Simulation summary

* IGZO (#10), (Sn_Ga–F_i) defect complex, Ga and Zn ordered in rows, charge +1, spin 1/2, about Cs symmetry, nucleus: In with 6 O at 2.16 to 2.26 Å, 5.15 Å from the atom with the most spin: r2SCAN on HSE06 geometries (remark: the isotropic part lacks core polarization) A_iso(¹¹⁵In) -9.44 MHz, axial hyperfine parameter b for indium-115 (with A∥ = a + 2b) 0.14 MHz
* bare anatase TiO2(101), ordered monolayer of the carboxylic acid C12H24O2 (R-COOH → RCOO* + H*, R = undecyl, H* on a surface anion), 2.58 molecules per nm², 1 per cell: rev-vdW-DF2 (remark: this kind of calculation missed its lab check) z_max(molecules) − z_max(uncoated surface), excluding H atoms 8.4 Å